La2Co2GeSi (P4mm)
functional: r2SCAN meta-GGA
heat of formation: -0.61 eV per atom

Cm$_{2}$Tl$_{3}$Pb$_{3}$ (Pmmm)
functional: r2SCAN meta-GGA
size of the spin moment μ$_{S}$ per curium atom with spin-orbit interaction included: 6.89 μ_B